{"compound": "La2MgO4", "space_group": "Cmce", "method": "r2SCAN shifted to the HSE06 gap", "threshold energy for direct absorption of 1 per micrometer [eV]": 5.52, "calculated absorption onset relative to the band gap [eV]": 0.85, "threshold energy for direct absorption of 10 per micrometer [eV]": 6.01, "direct absorption coefficient at 589 nm [per μm]": 0.00, "ideal solar conversion efficiency of a 0.5 micron thick PV cell without phonon-assisted absorption [%]": 0.0}
{"compound": "α-Bi(SeO3)Cl", "method": "r2SCAN shifted to the HSE06 gap with spin–orbit coupling", "threshold energy for direct absorption of 1 per micrometer [eV]": 4.17, "calculated absorption onset relative to the band gap [eV]": 0.08, "threshold energy for direct absorption of 10 per micrometer [eV]": 4.31, "direct absorption coefficient at 589 nm [per μm]": 0.00, "ideal solar conversion efficiency of a 0.5 micron thick PV cell without phonon-assisted absorption [%]": 0.0}
{"compound": "TlAg2SbCl6", "space_group": "R-3", "method": "r2SCAN+rVV10 shifted to the HSE06 gap", "threshold energy for direct absorption of 1 per micrometer [eV]": 3.40, "calculated absorption onset relative to the band gap [eV]": 0.20, "threshold energy for direct absorption of 10 per micrometer [eV]": 3.51, "direct absorption coefficient at 589 nm [per μm]": 0.00, "ideal solar conversion efficiency of a 0.5 micron thick PV cell without phonon-assisted absorption [%]": 1.6}
{"compound": "RaV(PO4)2", "space_group": "C2/m", "method": "r2SCAN+U shifted to the HSE06 gap", "threshold energy for direct absorption of 1 per micrometer [eV]": 3.18, "calculated absorption onset relative to the band gap [eV]": 0.15, "threshold energy for direct absorption of 10 per micrometer [eV]": 4.24, "direct absorption coefficient at 589 nm [per μm]": 0.00, "ideal solar conversion efficiency of a 0.5 micron thick PV cell without phonon-assisted absorption [%]": 1.0}
{"compound": "Cu2VO3(PO4)", "space_group": "Cm", "method": "r2SCAN shifted to the HSE06 gap", "threshold energy for direct absorption of 1 per micrometer [eV]": 3.66, "calculated absorption onset relative to the band gap [eV]": 0.06, "threshold energy for direct absorption of 10 per micrometer [eV]": 3.93, "direct absorption coefficient at 589 nm [per μm]": 0.00, "ideal solar conversion efficiency of a 0.5 micron thick PV cell without phonon-assisted absorption [%]": 0.7}
{"compound": "C8H20ClLiO8", "space_group": "C2/c", "method": "r2SCAN+rVV10 shifted to the HSE06 gap", "threshold energy for direct absorption of 1 per micrometer [eV]": 7.63, "calculated absorption onset relative to the band gap [eV]": 0.06, "threshold energy for direct absorption of 10 per micrometer [eV]": 8.55, "direct absorption coefficient at 589 nm [per μm]": 0.00, "ideal solar conversion efficiency of a 0.5 micron thick PV cell without phonon-assisted absorption [%]": 0.0}
{"compound": "BaGa2TeO6", "space_group": "C2/c", "method": "r2SCAN shifted to the HSE06 gap", "threshold energy for direct absorption of 1 per micrometer [eV]": 4.47, "calculated absorption onset relative to the band gap [eV]": 0.03, "threshold energy for direct absorption of 10 per micrometer [eV]": 4.78, "direct absorption coefficient at 589 nm [per μm]": 0.00, "ideal solar conversion efficiency of a 0.5 micron thick PV cell without phonon-assisted absorption [%]": 0.0}
{"compound": "Tm(OH)2Cl", "space_group": "Pnma", "method": "r2SCAN+rVV10 shifted to the HSE06 gap", "remark": "4f levels left out", "threshold energy for direct absorption of 1 per micrometer [eV]": 7.00, "calculated absorption onset relative to the band gap [eV]": 0.69, "threshold energy for direct absorption of 10 per micrometer [eV]": 7.35, "direct absorption coefficient at 589 nm [per μm]": 0.00, "ideal solar conversion efficiency of a 0.5 micron thick PV cell without phonon-assisted absorption [%]": 0.0}
{"compound": "AlPO4 (aluminium phosphate)", "space_group": "P2_1", "method": "r2SCAN shifted to the HSE06 gap", "threshold energy for direct absorption of 1 per micrometer [eV]": 9.07, "calculated absorption onset relative to the band gap [eV]": 1.63, "threshold energy for direct absorption of 10 per micrometer [eV]": 9.57, "direct absorption coefficient at 589 nm [per μm]": 0.00, "ideal solar conversion efficiency of a 0.5 micron thick PV cell without phonon-assisted absorption [%]": 0.0}
{"compound": "CsMgMnBr5", "space_group": "C2/c", "method": "r2SCAN+U+rVV10 shifted to the HSE06 gap", "threshold energy for direct absorption of 1 per micrometer [eV]": 4.87, "calculated absorption onset relative to the band gap [eV]": 0.07, "threshold energy for direct absorption of 10 per micrometer [eV]": 5.32, "direct absorption coefficient at 589 nm [per μm]": 0.00, "ideal solar conversion efficiency of a 0.5 micron thick PV cell without phonon-assisted absorption [%]": 0.0}
{"compound": "RbPbTaO4", "space_group": "P2_1/m", "method": "r2SCAN shifted to the HSE06 gap", "threshold energy for direct absorption of 1 per micrometer [eV]": 4.76, "calculated absorption onset relative to the band gap [eV]": 0.06, "threshold energy for direct absorption of 10 per micrometer [eV]": 5.43, "direct absorption coefficient at 589 nm [per μm]": 0.00, "ideal solar conversion efficiency of a 0.5 micron thick PV cell without phonon-assisted absorption [%]": 0.0}
{"compound": "V3(PO4)2 (vanadium(II) phosphate)", "space_group": "P-1", "method": "r2SCAN+U shifted to the HSE06 gap", "threshold energy for direct absorption of 1 per micrometer [eV]": 3.49, "calculated absorption onset relative to the band gap [eV]": 0.23, "threshold energy for direct absorption of 10 per micrometer [eV]": 5.58, "direct absorption coefficient at 589 nm [per μm]": 0.00, "ideal solar conversion efficiency of a 0.5 micron thick PV cell without phonon-assisted absorption [%]": 1.1}
{"compound": "SrLaScO4", "space_group": "I4mm", "method": "r2SCAN shifted to the HSE06 gap", "threshold energy for direct absorption of 1 per micrometer [eV]": 5.30, "calculated absorption onset relative to the band gap [eV]": 0.45, "threshold energy for direct absorption of 10 per micrometer [eV]": 6.03, "direct absorption coefficient at 589 nm [per μm]": 0.00, "ideal solar conversion efficiency of a 0.5 micron thick PV cell without phonon-assisted absorption [%]": 0.0}
{"compound": "RbLaTe2O8", "space_group": "C2/c", "method": "r2SCAN shifted to the HSE06 gap", "threshold energy for direct absorption of 1 per micrometer [eV]": 4.43, "calculated absorption onset relative to the band gap [eV]": 0.41, "threshold energy for direct absorption of 10 per micrometer [eV]": 4.83, "direct absorption coefficient at 589 nm [per μm]": 0.00, "ideal solar conversion efficiency of a 0.5 micron thick PV cell without phonon-assisted absorption [%]": 0.0}
{"compound": "Ba2Nb6O15(TeO3)2", "space_group": "C2/m", "method": "r2SCAN shifted to the HSE06 gap", "threshold energy for direct absorption of 1 per micrometer [eV]": 4.09, "calculated absorption onset relative to the band gap [eV]": 0.40, "threshold energy for direct absorption of 10 per micrometer [eV]": 4.49, "direct absorption coefficient at 589 nm [per μm]": 0.00, "ideal solar conversion efficiency of a 0.5 micron thick PV cell without phonon-assisted absorption [%]": 0.0}
{"compound": "C16H13Br2ClN2O3", "space_group": "P21", "method": "r2SCAN+rVV10 shifted to the HSE06 gap", "threshold energy for direct absorption of 1 per micrometer [eV]": 4.42, "calculated absorption onset relative to the band gap [eV]": 0.02, "threshold energy for direct absorption of 10 per micrometer [eV]": 5.05, "direct absorption coefficient at 589 nm [per μm]": 0.00, "ideal solar conversion efficiency of a 0.5 micron thick PV cell without phonon-assisted absorption [%]": 0.0}
{"compound": "Ba2Y2O5", "space_group": "P4/mmm", "method": "r2SCAN shifted to the HSE06 gap", "threshold energy for direct absorption of 1 per micrometer [eV]": 4.47, "calculated absorption onset relative to the band gap [eV]": 0.92, "threshold energy for direct absorption of 10 per micrometer [eV]": 5.29, "direct absorption coefficient at 589 nm [per μm]": 0.00, "ideal solar conversion efficiency of a 0.5 micron thick PV cell without phonon-assisted absorption [%]": 0.0}
{"compound": "K2HfH6", "space_group": "P-62m", "method": "r2SCAN shifted to the HSE06 gap", "threshold energy for direct absorption of 1 per micrometer [eV]": 5.24, "calculated absorption onset relative to the band gap [eV]": 0.36, "threshold energy for direct absorption of 10 per micrometer [eV]": 5.26, "direct absorption coefficient at 589 nm [per μm]": 0.00, "ideal solar conversion efficiency of a 0.5 micron thick PV cell without phonon-assisted absorption [%]": 0.0}
{"compound": "AgNpO2(SeO3)", "space_group": "P-1", "method": "r2SCAN shifted to the HSE06 gap", "threshold energy for direct absorption of 1 per micrometer [eV]": 3.93, "calculated absorption onset relative to the band gap [eV]": 0.10, "threshold energy for direct absorption of 10 per micrometer [eV]": 5.50, "direct absorption coefficient at 589 nm [per μm]": 0.00, "ideal solar conversion efficiency of a 0.5 micron thick PV cell without phonon-assisted absorption [%]": 0.1}
{"compound": "K2ThI6", "space_group": "P-31m", "method": "r2SCAN+rVV10 shifted to the HSE06 gap", "threshold energy for direct absorption of 1 per micrometer [eV]": 4.48, "calculated absorption onset relative to the band gap [eV]": 0.22, "threshold energy for direct absorption of 10 per micrometer [eV]": 4.54, "direct absorption coefficient at 589 nm [per μm]": 0.00, "ideal solar conversion efficiency of a 0.5 micron thick PV cell without phonon-assisted absorption [%]": 0.0}
{"compound": "Nd4PdO7", "space_group": "P-1", "method": "r2SCAN shifted to the HSE06 gap", "remark": "4f levels left out", "threshold energy for direct absorption of 1 per micrometer [eV]": 2.85, "calculated absorption onset relative to the band gap [eV]": 0.18, "threshold energy for direct absorption of 10 per micrometer [eV]": 4.20, "direct absorption coefficient at 589 nm [per μm]": 0.00, "ideal solar conversion efficiency of a 0.5 micron thick PV cell without phonon-assisted absorption [%]": 6.1}
{"compound": "KTlSr2Cl6", "space_group": "R3", "method": "r2SCAN+rVV10 shifted to the HSE06 gap", "threshold energy for direct absorption of 1 per micrometer [eV]": 5.50, "calculated absorption onset relative to the band gap [eV]": 0.02, "threshold energy for direct absorption of 10 per micrometer [eV]": 5.87, "direct absorption coefficient at 589 nm [per μm]": 0.00, "ideal solar conversion efficiency of a 0.5 micron thick PV cell without phonon-assisted absorption [%]": 0.0}
{"compound": "Ba2TeF2", "space_group": "I4/mmm", "method": "r2SCAN+rVV10 shifted to the HSE06 gap", "threshold energy for direct absorption of 1 per micrometer [eV]": 3.26, "calculated absorption onset relative to the band gap [eV]": 0.06, "threshold energy for direct absorption of 10 per micrometer [eV]": 3.91, "direct absorption coefficient at 589 nm [per μm]": 0.00, "ideal solar conversion efficiency of a 0.5 micron thick PV cell without phonon-assisted absorption [%]": 2.4}
{"compound": "CrBr2", "space_group": "C2/m", "method": "r2SCAN+U+rVV10 shifted to the HSE06 gap", "threshold energy for direct absorption of 1 per micrometer [eV]": 3.23, "calculated absorption onset relative to the band gap [eV]": 0.07, "threshold energy for direct absorption of 10 per micrometer [eV]": 4.74, "direct absorption coefficient at 589 nm [per μm]": 0.00, "ideal solar conversion efficiency of a 0.5 micron thick PV cell without phonon-assisted absorption [%]": 1.7}